First-principles data

r2SCAN ΔSCF on HSE06 geometries predicts that an added Hf atom (bonded to 5 O at 1.91 to 2.16 Å; 1.4 Å into the amorphous SiO2 from the interface) at interstitial Hf (charge +4; 1.4 Å into the amorphous SiO2 from the interface) in a stack of monoclinic HfO2(001) on amorphous SiO2 (remark: atoms' shifts narrowly missed their lab check; one small model of the interface; includes a wider rearrangement of the stack; atoms move off their sites; the frozen core made Hf's shifts 21% too large in test molecules; includes this model's interface dipole) has a Hf 4f XPS chemical shift from the mean line inside the monoclinic HfO₂ layer of the defect-free stack of 1.83 eV. r2SCAN ΔSCF predicts that a substitutional F impurity at the O site complexed with a substitutional S impurity at the O site (FO–SO) in monoclinic HfO₂ (charge +1, on the O site with 3 Hf at 2.04 to 2.14 Å, atom: Hf with 5 O at 2.07 to 2.16 Å, 1 F at 2.32 Å and 1 S at 2.38 Å, 2.3 Å from the defect) (remark: such values missed their lab check, which had only other elements; the frozen core may make Hf's shifts 10 to 20% too large) has a Hf 4f core-level shift (CLS) referenced to the ideal bulk crystal of 0.18 eV, an initial-state Hf 4f binding-energy shift with respect to the pristine crystal of 0.34 eV and a screening contribution to the Hf 4f binding-energy shift with respect to the pristine crystal of -0.16 eV. LAK ΔSCF on r2SCAN geometries gives a Hf atom (bonded to 7 O at 2.08 to 2.83 Å; 2.3 Å from the defect's centre; 3.0 Å into the amorphous HfO2 from the electrode's outer plane) at an O vacancy (4.3 Å into the amorphous HfO2 from the electrode's outer plane) in a stack of amorphous HfO2 between TiN(001) electrodes (remark: atoms' shifts narrowly missed their lab check; one small model of the interface; the stack has a lower, rebuilt form; without the defect, a final state screened by an electron from the metal, up to 1 eV under the poorly screened one; a final state screened by an electron from the metal, up to 1 eV under the poorly screened one; the frozen core made Hf's shifts 21% too large in test molecules) a Hf 4f core-level shift relative to the same atom in the defect-free structure of -0.25 eV. HSE06 ΔSCF on r2SCAN geometries gives the N interstitial (Nᵢ) in HfZrO₄ (Pc) (polar orthorhombic phase, Hf and Zr in alternate (001) planes, charge +3, atom: Hf with 7 O at 1.98 to 2.29 Å and 1 N at 2.38 Å, 2.4 Å from the defect) (remark: such values missed their lab check, which had only other elements; the frozen core may make Hf's shifts 10 to 20% too large) a Hf 4f core-level shift (CLS) referenced to the ideal bulk crystal of 0.72 eV. PBEsol ΔSCF on HSE06 geometries predicts that a Hf atom (bonded to 6 O at 1.99 to 2.63 Å; 2.1 Å from the defect's centre; 2.8 Å into the amorphous HfO2 from the interface) at an O vacancy (charge 0; 1.7 Å into the amorphous HfO2 from the interface) in a stack of amorphous HfO2 on amorphous Al2O3 (remark: atoms' shifts narrowly missed their lab check; one small model of the interface; the frozen core made Hf's shifts 21% too large in test molecules) has a Hf 4f binding energy shift relative to the average inside the defect-free amorphous HfO₂ of 0.07 eV, an initial-state contribution to the Hf 4f core-level shift relative to the mean line position inside defect-free amorphous HfO₂ of 0.43 eV and a final-state contribution to the Hf 4f core-level shift relative to the mean line inside defect-free amorphous HfO₂ of -0.36 eV.